Simulation summary

[r²SCAN] KSc2Br6 [#162]: E_f = -2.02 eV/atom
[GGA-PBEsol] Hf2TiNiSi4 [#25]: E_f = -0.52 eV/atom
[r²SCAN] CuInSnO4 [#74]: E_f = -1.45 eV/atom
[MS-B86bl] Ti2MnIn [#123]: E_f = -0.28 eV/atom
[r²SCAN] Mo8Co [#139]: E_f = 0.09 eV/atom
[HSE] WMo2Se4Te2 [#156] (remark: doubtful: it includes the strain energy of another functional's geometry): E_f = -0.53 eV/atom
[PBEsol+D3] In2Ga2Te3Se3 [#8] (remark: doubtful: it includes the strain energy of another functional's geometry): E_f = -0.37 eV/atom
[HSE] BaSrLaTaO6 [#8]: E_f = -3.23 eV/atom